BiSbTe5 [Cm], -2% uniaxial strain along [010] | r2SCAN+D3(BJ) | longest Sb bond length in the first coordination shell 3.474 Å | ⟨ε⊥⟩ 0.801 %
orthorhombic Ca2BiSb2 [No. 71], (100) in-plane biaxial strain of +1.2% | r2SCAN | longest Sb bond length in the first coordination shell 3.474 Å | lattice strain Δd/d0 of the (100) planes -1.105 %